Calculated properties

The etch step (*O)SiF3 + HCl(g) → *OH + SiClF3(g) (HCl breaking the last Si-O back bond; once the site has reacted with 2 HF) on α-cristobalite SiO2(101) with a surface F concentration of 4.9 × 10¹⁴ atoms/cm² (1.63 nm² slab model) was studied in RPBE//r²SCAN+rVV10 (remark: r2SCAN+rVV10 missed its lab check on barriers), where its activation barrier (from the adsorbed state) equals 1.71 eV, its transition-state energy (relative to the separated reactants) equals 1.79 eV, its reverse barrier (from the adsorbed products) equals 1.56 eV and its overall barrier (largest rise from any state to a later one, desorption included) equals 1.79 eV.
The reaction O-H* + MoO2Cl2 → O-MoO2Cl* + HCl (first ligand exchange) on Si(111), with one OH on each top Si atom (1.15 nm² cell) was studied in RPBE//r²SCAN+rVV10 (remark: r2SCAN+rVV10 missed its lab check on barriers), where its activation barrier (from the adsorbed state) equals 0.83 eV, its transition-state energy (relative to the separated reactants) equals 1.07 eV, its reverse barrier (from the adsorbed products) equals 0.72 eV and its overall barrier (largest rise from any state to a later one, desorption included) equals 1.07 eV.
Within RPBE//r²SCAN+rVV10, the etch step (*Ge)2(*GeH)SiH + HF(g) → (*Ge)2SiHF + *GeH2 (HF breaking the Si-Ge dimer bond) on (100)-(2×1) Si0.5Ge0.5 with one H on each dimer atom (initial bond lengths at one Si site: Si–H 1.49 Å, Si–Ge 2.38, 2.39, 2.44 Å, cell area 1.22 nm²) (remark: r2SCAN+rVV10 missed its lab check on barriers; one random arrangement of the alloy) is found to have an activation barrier (from the adsorbed state) of 1.40 eV, a transition-state energy (relative to the separated reactants) of 1.44 eV, a reverse barrier of 2.10 eV and an overall barrier (largest rise from any state to a later one) of 1.44 eV.
The reaction N-H* + HfCl4 → N-HfCl3* + HCl on β-Si3N4(0001) surface terminated with 6.0 OH nm⁻² and 6.0 NH nm⁻² (slab cell with a surface area of 1.50 nm²) was studied in optB88-vdW//r²SCAN+rVV10 (remark: r2SCAN+rVV10 missed its lab check on barriers; a higher saddle may lie on the way; a lower path may exist; includes a surface proton's move; other bonds change too; the slab has a lower form), where its activation barrier (from the adsorbed state) equals 2.63 eV.
Within ωB97M-V//r²SCAN+rVV10, the reaction C3H9OSi* + H* → C3H10OSi at a full inhibitor layer of (diethylamino)trimethylsilane (bound by SiMe3(NEt2) + H* → SiC3H9* + C4H11N; 2.5 per nm²) on amorphous HfO2 with 6.7 OH per nm² (1.19 nm² cell) (remark: r2SCAN+rVV10 missed its lab check on layers' densities and losses; one patch of a glass that a learned potential made) is found to have an activation barrier of 1.29 eV, a reaction energy (to the adsorbed products) of 1.10 eV, a reaction energy (to the separated products) of 2.05 eV and a desorption energy of the gaseous product of 0.95 eV.